amorphous Al2O3 with 7.2 OH groups/nm², surface Al atom (bonded to 4 O, and to O of the adsorbate; 1.8 Å below the adsorbate-free surface's top heavy atom) beside reacted MeSO3H (split into CH3O3S (on Al) and H (on O)), at a coverage of 0.90/nm² by r²SCAN ΔSCF on r²SCAN+rVV10 geometries (remark: its lab check passed, but had no case like this; one small patch, and a learned potential made the glass; the surface is metastable, as it has a lower form; other products may be lower) → core-level Al 2p3/2 binding-energy shift (relative to the substrate's own line) 0.55 eV, initial-state part of the Al 2p3/2 shift (relative to the substrate's own line) 0.38 eV, final-state (screening) part of the Al 2p3/2 shift (relative to the substrate's own line) 0.17 eV
clean RuAl(110) slab, surface Al atom (bonded to 6 Ru and 4 Al, and to Cl and W of the adsorbate; level with the adsorbate-free surface's top heavy atom) beside reacted WOCl4 (split into Cl3OW (on Al and Ru) and Cl (on Al and Ru)), at a coverage of 1.00/nm² by PBEsol ΔSCF on r²SCAN+rVV10 geometries (remark: its lab check passed, but had no case like this; other products may be lower) → core-level Al 2p3/2 binding-energy shift (relative to the substrate's own line) 0.74 eV
bare NiAl(110), surface Al atom (bonded to 6 Ni and 3 Al, and to N of the adsorbate; 0.2 Å above the adsorbate-free surface's top heavy atom) beside intact adsorbed SiH3(NEt2), coverage 1.08 per nm² by RPBE ΔSCF on r²SCAN+rVV10 geometries (remark: its lab check passed, but had no case like this) → core-level Al 2p3/2 binding-energy shift (relative to the substrate's own line) 0.44 eV